DFT results

PBEsol gives tetragonal Hg₄RhNi (space group I4/mmm) a mass per unit volume of 13.33 g/cm³, a mean distance to the closest neighbouring atom of 2.698 Å, a cell length a of 6.430 Å, a unit-cell edge length c of 5.810 Å and an average bond length from Hg to its 4 closest atoms of 2.698 Å. LDA predicts that trigonal V₂MoS₅Te (space group P3m1) has an average DOS within approximately ±0.2 eV of the Fermi level of 0.577 states/eV per atom, a spin polarization near the Fermi level of -27.70 % and a maximum local spin moment of 0.607 μB. HSE06 predicts that orthorhombic ordered Cd₀.₆Hg₀.₄S₀.₈Te₀.₂ (space group Imm2) has a calculated minimum direct band gap of 0.734 eV. LDA predicts that rhombohedral KInCl₂ (space group R3̄m) (remark: doubtful: it relaxed to a cell whose proportions differ from the given one's by over 8%) has a V/N of 32.6 Å³ per atom. PET-MAD-S 1.6 (machine-learned potential) predicts that cubic LiHfIrGe (space group F4̄3m) has an E_form of -0.69 eV atom⁻¹. HSE06 gives tetragonal NbAg₄ (space group I4/m) an average DOS within approximately ±0.2 eV of the Fermi level of 0.701 states/eV per atom, a Hill shear modulus of 32.47 GPa, a Hill-averaged Young's modulus of 89.27 GPa, an elastic constant C11 of 152.8 GPa, an elastic constant C12 of 93.57 GPa and an elastic constant C13 of 106.2 GPa. PBEsol predicts that triclinic LuZn₂SbSO₅ (space group P1) has a transverse acoustic velocity vT in polycrystalline form of 2.873 km/s and an elastic-constant Debye temperature TD of 408.1 K. PET-OMAD-S (machine-learned potential) gives rhombohedral In₅N₂PAs₂ (space group R3m) (+2.4% (0001) biaxial strain) (remark: without LO-TO splitting) an ω_max(Γ) of 511 1/cm. PBEsol gives MgYCuZn (space group F-43m) a bulk modulus K of 72 GPa. GFN1-xTB (tight binding) gives Ge2Si (space group P3m1) a V/N of 23.5 Å³ per atom. rVV10 predicts that monoclinic Bi₂Te₅ (space group C2/m) has an E_form of -0.03 eV atom⁻¹. SCAN gives NaAg3TiSe4 (space group P-43m) an E_form of -0.72 eV atom⁻¹.